Simulation summary

At the ωB97M-V/SMD//B3LYP-D4 level, Si–N bond cleavage in the silicon oxynitride cluster model Si(NHSiH₃)(OSiH₃)(OH)-NHSiH₃ by OH⁻ in aqueous solution (3 additional explicit H₂O, etchant at 1 mol L⁻¹, associative reaction path) (remark: this method missed its lab check) shows a relative Gibbs energy of the pre-reactive complex (25 °C, separated reactants as zero) of -0.5 kJ mol⁻¹, a ΔG‡(TS1) vs. separated reactants (Si–O formation, 25 °C) of 39.2 kJ mol⁻¹, a Gibbs free energy at 25 °C of adduct intermediate Int1 referenced to the infinitely separated reactants of 0.5 kJ mol⁻¹, a ΔG‡(TS2, H transfer) measured from the separated reactants at 25 °C of 37.6 kJ mol⁻¹, a relative Gibbs energy of the adduct INT2 (25 °C, separated reactants as zero) of 28.9 kJ mol⁻¹ and a Gibbs free energy of the product complex relative to the separated reactants at 25 °C of -40.2 kJ mol⁻¹.
At the DLPNO-CCSD(T)/CBS//B3LYP-D4 plus ωB97M-V/SMD solvation level, the reaction Si(SiH₃)(OH)₂-SiH₃ + HF₂⁻ (Si-Si cleavage, aqueous, Si cluster model) (3 additional explicit H₂O, etchant at 1 mol L⁻¹, associative reaction path) (remark: this method missed its lab check) shows a relative Gibbs energy of the pre-reactive complex (25 °C, separated reactants as zero) of 16.4 kJ mol⁻¹, a free energy of TS1 with respect to the isolated reactants at 25 °C (Si–F formation with 2 H transfers) of 56.2 kJ mol⁻¹, a Gibbs free energy at 25 °C of adduct intermediate Int1 referenced to the infinitely separated reactants of 35.9 kJ mol⁻¹, a ΔG(TS2, Si–Si cleavage) vs. separated reactants at 25 °C of 56.9 kJ mol⁻¹, a Gibbs free energy of the second intermediate (bond cleaved, new group on the central atom) relative to the separated reactants at 25 °C of 45.0 kJ mol⁻¹ and a Gibbs free energy of the product complex relative to the separated reactants at 25 °C of -105.9 kJ mol⁻¹.
According to ωB97M-V/SMD//B3LYP-D4, the aqueous cleavage of the Ge-Si bond of GeH-Si at a corner of a ten-atom cage cut from silicon and capped with H, as on a (111) face, with Si elsewhere (a cluster model of SiGe) by HF2⁻ (adduct-free direct pathway, 1 M etchant, 3 added explicit waters) (remark: this method missed its lab check) has a relative Gibbs energy of the pre-reactive complex (25 °C, separated reactants as zero) of 28.5 kJ mol⁻¹, an activation free energy with respect to the isolated reactants at 25 °C (Ge–Si scission with Ge–F formation and H transfer) of 168.7 kJ mol⁻¹ and a Gibbs free energy of the product complex relative to the separated reactants at 25 °C of 36.0 kJ mol⁻¹.
According to ωB97M-V/C-PCM//B3LYP-D4, aqueous-phase Si–O bond scission by HF + H₃O⁺ in the SiO₂ model cluster Si(OSiH₃)₃-OSiH₃ (with 3 extra water molecules treated explicitly, 1 mol L⁻¹ preassembled etchant, via an associative pathway) (remark: this method missed its lab check) has a relative Gibbs energy of the pre-reactive complex (25 °C, separated reactants as zero) of 44.7 kJ mol⁻¹, a free energy of TS1 with respect to the isolated reactants at 25 °C (Si–F formation with 2 H transfers) of 85.0 kJ mol⁻¹, a Gibbs free energy at 25 °C of adduct intermediate Int1 referenced to the infinitely separated reactants of 94.3 kJ mol⁻¹, a relative Gibbs energy of the adduct INT2 (25 °C, separated reactants as zero) of 61.1 kJ mol⁻¹ and a Gibbs free energy of the product complex relative to the separated reactants at 25 °C of 30.5 kJ mol⁻¹.
At the ωB97M-V/SMD//B3LYP-D4 level, HF-induced splitting of Ga(OH)₂(H₂O)-PH₂ (GaP model cluster) at its Ga–P bond under aqueous conditions (with 6 extra explicit water molecules and 1 M etchant, route where the new group first attaches to the metal) (remark: this method missed its lab check; includes the metal's uptake of water; the metal may hold too few waters) shows a relative Gibbs energy of the pre-reactive complex (25 °C, separated reactants as zero) of -16.8 kJ mol⁻¹, a ΔG‡(TS1) vs. separated reactants (Ga–F formation, 25 °C) of 5.3 kJ mol⁻¹, a G(first intermediate) − G(separated reactants) at 25 °C (intermediate with the bond intact and a new non-water group on the metal) of -30.9 kJ mol⁻¹, a free energy at 25 °C of the second activated complex (2 hydrogen transfers) relative to the sum of the individual reactant free energies of 41.0 kJ mol⁻¹, a Gibbs energy of the 2nd intermediate with respect to the infinitely separated reactants at 25 °C (bond retained, new group other than water coordinated to the metal) of -19.0 kJ mol⁻¹ and a Gibbs free energy of the product complex relative to the separated reactants at 25 °C of -32.3 kJ mol⁻¹.
According to LC-ωPBE-D3(BJ)/SMD//B3LYP-D4, the oxidation of the Si-Si bond in the silicon cluster model Si(SiH₃)F₂-SiH₃ by HOCl in aqueous solution (3 more waters included explicitly, 1 mol dm⁻³ etchant, oxidation proceeds stepwise) (remark: this method missed its lab check) has a relative Gibbs energy of the pre-reactive complex (25 °C, separated reactants as zero) of 21.5 kJ mol⁻¹, a relative Gibbs energy of the intermediate adduct (25 °C, separated reactants taken as zero) of 36.5 kJ mol⁻¹, a Gibbs energy of the second transition state relative to the separated reactants (Si-O forms, Si-Si breaks and O-Cl breaks, 25 °C) of 80.7 kJ/mol and a Gibbs free energy of the product complex relative to the separated reactants at 25 °C of -456.8 kJ mol⁻¹.
At the PBE0-D3(BJ)/SMD//B3LYP-D4 level, Ga–P oxidation by H₂O₂(aq) in GaP modeled as the GaCl₂(H₂O)-PH₂ cluster (3 more waters included explicitly, 1 mol dm⁻³ etchant, oxidation proceeds stepwise) (remark: this method missed its lab check; includes the metal's uptake of water; the metal may hold too few waters) shows a relative Gibbs energy of the pre-reactive complex (25 °C, separated reactants as zero) of 0.8 kJ mol⁻¹, a Gibbs energy of the first transition state relative to the separated reactants (P-O forms, O-O breaks and H transfer, 25 °C) of 80.1 kJ/mol, a Gibbs energy of the first intermediate relative to the separated reactants (with the bond whole and no new group other than water on the metal after the oxidant has split, 25 °C) of -335.7 kJ/mol, a Gibbs energy of the second intermediate relative to the separated reactants (with the bond whole and no new group other than water on the metal after the oxidant has split, 25 °C) of -320.9 kJ/mol, a free energy of the Ga–O bond-forming transition state TS3 relative to the isolated reactants at 25 °C of -301.8 kJ mol⁻¹ and a Gibbs energy of the third intermediate relative to the separated reactants (with the bond whole and a new group other than water on the metal after the oxidant has split, 25 °C) of -308.3 kJ/mol.
According to LC-ωPBE-D3(BJ)/SMD//B3LYP-D4, the oxidation of the Si–H bond in the silicon cluster model Si(SiH₃)₂(OH)–H by aqueous H₂O₂ (3 more waters included explicitly, 1 mol dm⁻³ etchant, oxidation proceeds stepwise) (remark: this method missed its lab check) has a relative Gibbs energy of the pre-reactive complex (25 °C, separated reactants as zero) of 24.2 kJ mol⁻¹, a free energy of TS1 with respect to the isolated reactants at 25 °C (Si–O formation with 3 H transfers) of 87.7 kJ mol⁻¹, a relative Gibbs energy of the intermediate adduct (25 °C, separated reactants taken as zero) of 34.5 kJ mol⁻¹, a Gibbs energy of the second transition state relative to the separated reactants (H-O forms, Si-H breaks, O-O breaks and 2 H transfers, 25 °C) of 150.3 kJ/mol and a Gibbs free energy of the product complex relative to the separated reactants at 25 °C of -419.9 kJ mol⁻¹.
According to PBE0-D3(BJ)/SMD//B3LYP-D4, the Si-N bond-breaking reaction in wet etching of silicon nitride by aqueous F⁻ (cluster model Si(NH₂)₃-NHSiF₃) (3 additional explicit H₂O, etchant at 1 mol L⁻¹, associative reaction path) (remark: this method missed its lab check) has a relative Gibbs energy of the pre-reactive complex (25 °C, separated reactants as zero) of 21.2 kJ mol⁻¹, a ΔG‡(TS1) vs. separated reactants (Si–F formation, 25 °C) of 57.0 kJ mol⁻¹, a relative Gibbs energy of the intermediate adduct (25 °C, separated reactants taken as zero) of 37.0 kJ mol⁻¹, a Gibbs energy of the Si–N cleavage transition state (TS2) at 25 °C measured from the reactants at infinite separation of 76.8 kJ mol⁻¹ and a Gibbs free energy of the product complex relative to the separated reactants at 25 °C of 21.8 kJ mol⁻¹.
At the PBE0-D3(BJ)/SMD//B3LYP-D4 level, the aqueous Si(OSiH₃)₃-OH + H₂O₂ reaction (Si–O cleaved, etchant O–O bond preserved, SiO₂ cluster model) (3 additional explicit H₂O, etchant at 1 mol L⁻¹, associative reaction path) (remark: this method missed its lab check) shows a relative Gibbs energy of the pre-reactive complex (25 °C, separated reactants as zero) of 19.9 kJ mol⁻¹, a free energy of TS1 with respect to the isolated reactants at 25 °C (Si–O formation with 3 H transfers) of 84.0 kJ mol⁻¹, a relative Gibbs energy of the intermediate adduct (25 °C, separated reactants taken as zero) of 70.8 kJ mol⁻¹, a Gibbs energy of the Si–O cleavage transition state (TS2) at 25 °C measured from the reactants at infinite separation of 83.0 kJ mol⁻¹ and a Gibbs free energy of the product complex relative to the separated reactants at 25 °C of 39.1 kJ mol⁻¹.
At the r2SCAN-D4/SMD//B3LYP-D4 level, the Si–H bond-breaking reaction of the model silicon cluster SiH₂(SiH₃)-H with water in the aqueous phase (3 additional explicit water molecules, pure water, direct pathway without an adduct) (remark: this method missed its lab check) shows a relative Gibbs energy of the pre-reactive complex (25 °C, separated reactants as zero) of 19.5 kJ mol⁻¹, a transition-state Gibbs energy with respect to the separated reactants at 25 °C (Si-O bond forming, Si-H bond breaking, 4 hydrogen transfers) of 111.9 kJ mol⁻¹ and a Gibbs free energy of the product complex relative to the separated reactants at 25 °C of -36.7 kJ mol⁻¹.
According to r2SCAN-D4/SMD//B3LYP-D4, acid attack by aqueous H₃O⁺ on the silicon nitride model cluster Si(NH₂)₂(OH)-N(SiH₃)₂ with hydrolysis of its Si–N bond (3 additional explicit H₂O, etchant at 1 mol L⁻¹, associative reaction path) (remark: this method missed its lab check) has a relative Gibbs energy of the pre-reactive complex (25 °C, separated reactants as zero) of -12.3 kJ mol⁻¹, a ΔG‡(TS1) vs. separated reactants (Si–O formation, 25 °C) of 4.9 kJ mol⁻¹, a Gibbs free energy at 25 °C of adduct intermediate Int1 referenced to the infinitely separated reactants of -13.8 kJ mol⁻¹, a free energy at 25 °C of the second activated complex (3 hydrogen transfers) relative to the sum of the individual reactant free energies of 0.2 kJ mol⁻¹, a relative Gibbs energy of the adduct INT2 (25 °C, separated reactants as zero) of -66.4 kJ mol⁻¹ and a free energy of the Si–O bond-forming transition state TS3 relative to the isolated reactants at 25 °C of -30.6 kJ mol⁻¹.
According to ωB97M-V/SMD//B3LYP-D4, Ge-Sn bond breaking by F⁻(aq) in GeSn modeled as a GeH₂(OH)-SnH₃ cluster (adduct-free direct pathway, 1 M etchant, 3 added explicit waters) (remark: this method missed its lab check) has a relative Gibbs energy of the pre-reactive complex (25 °C, separated reactants as zero) of 27.2 kJ mol⁻¹, a Gibbs free energy change from the isolated reactants to the first transition state, where the germanium–fluorine bond forms and the germanium–tin bond breaks, at 25 °C of 103.4 kJ mol⁻¹, a Gibbs free energy of the intermediate (bond cleaved, new group on the central atom) relative to the separated reactants at 25 °C of 86.9 kJ mol⁻¹, a Gibbs free energy of TS2 (Ge–O bond formation with H transfer) relative to the separated reactants at 25 °C of 129.4 kJ mol⁻¹ and a Gibbs free energy of the product complex relative to the separated reactants at 25 °C of 48.9 kJ mol⁻¹.
According to PBE0-D3(BJ)/SMD//B3LYP-D4, the acid hydrolysis of the Si–C bond in Si(CH₂SiH₃)₂(OH)-CH₂SiH₃ (a cluster model of SiC or SiCO) by H₃O⁺ in aqueous solution (3 additional explicit water molecules, 1 M etchant, dissociative pathway) (remark: this method missed its lab check; probably too high, as the hydronium must stay beside the bond) has a relative Gibbs energy of the pre-reactive complex (25 °C, separated reactants as zero) of 18.7 kJ mol⁻¹, a Gibbs free energy change from the isolated reactants to the first transition state, which involves hydrogen transfer, at 25 °C of 148.9 kJ mol⁻¹, a G_rel of the first intermediate (uncleaved bond) at 25 °C, referenced to the free reactants of 129.1 kJ mol⁻¹, a G(INT2) − G(separated reactants) at 25 °C (bond cleaved, no new bond in its place) of 113.1 kJ mol⁻¹, a Gibbs energy of the third intermediate relative to the separated reactants (with the bond broken and nothing in its place, 25 °C) of 107.8 kJ/mol and a Gibbs free energy of the product complex relative to the separated reactants at 25 °C of -49.9 kJ mol⁻¹.
According to LC-ωPBE-D3(BJ)/SMD//B3LYP-D4, the aqueous cleavage of the Si-O bond of Si(OH)F2-OSiH3 (a cluster model of SiO2) by water (helped by ethylenediamine) (3 further explicit waters, etchant at 1 mol/L, associative path) (remark: this method missed its lab check) has a relative Gibbs energy of the pre-reactive complex (25 °C, separated reactants as zero) of -20.0 kJ mol⁻¹, a free energy of TS1 (Si–O formation with H transfer) relative to the isolated reactants at 25 °C of 9.4 kJ mol⁻¹, a relative Gibbs energy of the intermediate adduct (25 °C, separated reactants taken as zero) of -14.7 kJ mol⁻¹, a Gibbs energy of the Si–O cleavage transition state (TS2) at 25 °C measured from the reactants at infinite separation of 12.0 kJ mol⁻¹ and a Gibbs free energy of the product complex relative to the separated reactants at 25 °C of -24.0 kJ mol⁻¹.
According to PBE0-D3(BJ)/SMD//B3LYP-D4, the aqueous Ga(OH)₂(H₂O)-PH₂ + OH⁻ reaction (Ga–P cleavage, GaP cluster model) (microsolvated by 3 additional H2O, c(etchant) = 1 mol/L, bond hydrolysis) (remark: this method missed its lab check; includes the metal's uptake of water; the metal may hold too few waters) has a relative Gibbs energy of the pre-reactive complex (25 °C, separated reactants as zero) of -53.1 kJ mol⁻¹, a Gibbs free energy change from the isolated reactants to the first transition state, where the gallium–oxygen bond forms and the gallium–phosphorus bond breaks, at 25 °C of 35.9 kJ mol⁻¹, a Gibbs energy of the intermediate relative to the separated reactants (with the bond broken and no new group other than water on the metal, 25 °C) of 16.9 kJ/mol and a Gibbs free energy of the product complex relative to the separated reactants at 25 °C of -51.2 kJ mol⁻¹.